According to r2SCAN, Ag3In2Na [P6mm, hexagonal] has a net spin moment of 0.00 μB per atom.
According to r2SCAN, AsLiN2 [Pna2_1, orthorhombic] has a net spin moment of 0.00 μB per atom.
According to r2SCAN, MoSn2 [P6_222, hexagonal] has a net spin moment of 0.00 μB per atom.
At the r2SCAN level, LuOs2B2 [Fddd] shows a net spin moment of 0.00 μB per atom.
According to r2SCAN+U+rVV10, Br5Mn4N [P-1, triclinic] has a net spin moment of 0.00 μB per atom.
At the r2SCAN level, Cr3La2MoO12Sr2 [C2/m, monoclinic] shows a net spin moment of 0.10 μB per atom.
According to PBE, NbV2B6 [P6/mmm] has a net spin moment of 0.00 μB per atom.
According to r2SCAN, hcp HTc has a net spin moment of 0.00 μB per atom.